Ni$_{2}$Ti$_{2}$N$_{3}$F$_{3}$ (R3); SCAN (remark: doubtful: it includes the strain energy of another functional's geometry); formation energy from the elements -1.73 eV per atom
In$_{6}$AlGaSe$_{8}$ (Amm2); rSCAN (remark: doubtful: it includes the strain energy of another functional's geometry); formation energy from the elements -0.64 eV per atom
CoIrNiSi$_{6}$ (P3m1); MACE-MPA-0 (machine-learned potential); formation energy from the elements -0.45 eV per atom
BaCu$_{2}$Se$_{2}$ (I4/mmm); DFT-r2SCAN; formation energy from the elements -1.01 eV per atom